First-principles data

mBEEF predicts that TaSe3 (P21/m, monoclinic) (remark: doubtful: it includes the strain energy of another functional's geometry) has a formation energy of -0.6 eV/atom.
LDA gives the (0 1 0) facet of Ta5Mo3 (C2/m, monoclinic) (8.0-Å-thick slab) a density of states within about 0.2 eV of the Fermi energy of 1.034 states/eV per atom.
HSE06+D3 gives In3Al3S2Te4 (Cm, monoclinic) a computed band gap E_g of 2.0 eV.
HSE06 gives a Ga dopant on a Zn site in stannite Cu2ZnSiS4 (I-42m, tetragonal) (site fraction 1/4) a computed widest band gap in the vicinity of the Fermi level of 1.078 eV and a computed electronic gap between occupied and empty levels of 0.000 eV. In experiments on undoped Cu2ZnSiS4 (wurtz-stannite, Pmn21), the band gap is 2.97 eV (300 K, indirect).
SOGGA gives La2Rh2In (Cmce) a computed band gap E_g of 0.0 eV.
WC predicts that the (1 1 0) facet of Ti2MnIn (P4/mmm, tetragonal) (8.5-Å-thick slab) has a vacuum work function of 4.1 eV.
GAM gives a Ta dopant on a Nb site in Sr3Nb2O7 (I4/mmm, tetragonal) (site fraction 1/4) a density of states within about 0.4 eV of the Fermi energy of 0.261 states/eV per atom.
MACE-MPA-0 (machine-learned potential) predicts that a neutral Ir-on-Zn antisite defect in ZnIrF6 (R-3, rhombohedral) (32-atom supercell, elemental reference states) has a formation enthalpy of 4.2 eV.
r2SCAN predicts that a Pb dopant on an Al site (site 3 of 4) in Ga3Al5As8 (Cm, monoclinic) (site fraction 1/20) has a cell parameter a of 13.95 Å, a b-axis length of 8.064 Å, a c-axis length of 6.985 Å, an average distance from the dopant site to its 4 nearest neighbors of 2.745 Å and a relative change in volume per atom of 1.372 %.
HSE06 predicts that a neutral Nb-on-Be antisite defect (12-fold site) in Be12Nb (I4/mmm, tetragonal) (supercell size: 52 atoms) has a density of states within about 0.4 eV of the Fermi energy of 0.156 states/eV per atom.
r2SCAN predicts that the neutral Ag vacancy in AgSn2InTe4 (P2/m, monoclinic) (32-atom supercell, elemental reference states) has a formation enthalpy of 0.2 eV.
r²SCANh gives Fe substituting for Pd in Na2PdH4 (I4/mmm) (1 in 4) a computed widest band gap in the vicinity of the Fermi level of 1.750 eV, a computed electronic gap between occupied and empty levels of 1.750 eV, a total spin magnetic moment of the cell of 2 μ_B and a maximum site-projected spin moment of 2.114 μ_B.